Calculated properties

formula, theory, remark, result
"a single Rh adatom on Si(111), with one Cl on each top Si atom", r2SCAN+rVV10, "the adatom is metastable, as it's lower once it enters or rearranges the surface; it lies within the top layers, so is no ordinary adatom; may depend on the cell and k-mesh", "nearest-neighbour distance to Si at the preferred adsorption site 2.33 Å; adatom height at the lowest-energy site, relative to the outermost atom of the clean surface -2.75 Å; absolute Hirshfeld spin moment of the adatom at its most stable site 0.12 μ_B"
"one Ir atom adsorbed on bare NiSi(010) (Pnma, b < a and b < c)", r2SCAN+rVV10, "the adatom is metastable, as it's lower once it enters or rearranges the surface; the thin slab distorts; the surface is metastable, as it has a lower form", "nearest-neighbour distance to Si at the preferred adsorption site 2.30 Å; adatom height at the lowest-energy site, relative to the outermost atom of the clean surface 0.48 Å; Bader partial charge at the energetically preferred site -1.60 e; absolute Hirshfeld spin moment of the adatom at its most stable site 0.00 μ_B"